- β-elemental tin: the Boltzmann equation for a metal (on r²SCAN's electron-phonon coupling, with PBEsol's spin-orbit correction) r2SCAN electron mean free path at room temperature, including any spin-orbit correction 8.6 nm, ρph(300 K) from r2SCAN with any SOC correction 11.26 μΩ·cm, 300 K resistivity of 8-nm-wide square nanowires from r2SCAN, corrected for spin-orbit interaction where applicable 13.9 μΩ·cm, electron mean free time in the Drude model at room temperature 5.5 fs, resistivity anisotropy ρ_max/ρ_min (r2SCAN, with any spin-orbit correction) 1.68, electrical resistivity due to phonon scattering at room temperature in the direction of highest conductivity (r²SCAN plus any spin-orbit coupling correction) 9.74 μΩ·cm